According to r²SCAN, V3Re5B4 (space group Pm, monoclinic) has a shear modulus of 180 GPa and an E of 460 GPa.

At the the learned potential PET-OMATPES, at its own relaxed structure and not DFT's level, Ni3Pt4Al5 (space group P-3m1, trigonal) shows a MLIP-relaxed volume of 13.37 Å^3/atom, a ML-potential formation energy E_form of -0.797 eV atom⁻¹ and a ΔE above competing phases (ML potential) of 88 meV atom⁻¹.